We ran optB88-vdW on Au3Sc4Zn (P4/mmm) and found that its E_form is -0.75 eV atom⁻¹.
When ScHf2As (Cmcm) is calculated with PBEsol, the θ_D from the mean sound velocity is 293.4 K.
We ran PET-MAD-S 1.6 (machine-learned potential) on AsRh4Zn3 (I4/mmm) and found that its V/N is 13.5 A^3/atom.
We ran rMS-RPBEl on Sr4Al5Cd (Amm2) and found that its computed energy gap is 0.00 eV.